Calculated properties

## Co5Ga4Al [P4/mmm]
PBEsol results
density of states within about 0.2 eV of the Fermi level: 0.618 states/eV per atom